The neutral Sn vacancy (V$_\text{Sn}$) in GeSi$_{2}$Sn (P3m1) (36-atom cell, from the pure elements) was studied in SCAN (remark: doubtful: it includes the strain energy of another functional's geometry), where its formation enthalpy equals 1.4 eV.
O$_{4}$SiTi (Cmmm) was studied in DFT-PBE, where its unit cell dimension a equals 6.298 Å, its b-axis lattice constant equals 6.363 Å and its lattice parameter c equals 2.804 Å.
A neutral O vacancy (5-fold site) in HgBa2CuO4 (P4/mmm) (32-atom cell, from the pure elements) was studied in DFT-PBEsol, where its formation enthalpy equals 2.2 eV.
Within DFT-r2SCAN, HfO$_{4}$Zr (P$\bar{4}$m2) (remark: doubtful) is found to have a directionally averaged hole effective mass (harmonic mean) of 1.586 m_e.